First-principles data

monoclinic HfO$_2$ (P2$_1$/c, monoclinic), tantalum at the hafnium position (Ta$_{\mathrm{Hf}}$), overall spin moment 1 μB when the defect charge is 0, 2 μB when it is -1 by HISS → generalised configuration coordinate offset ΔQ between the 0 and -1 charge states 1.50 amu^½ Å, max. atomic displacement, 0/-1 0.11 Å
β-N$_4$Si$_3$, titanium at the silicon position (Ti$_{\mathrm{Si}}$), overall spin moment 0 μB when the defect charge is 0, 1 μB when it is -1 by HISS → generalised configuration coordinate offset ΔQ between the 0 and -1 charge states 0.98 amu^½ Å, max. atomic displacement, 0/-1 0.09 Å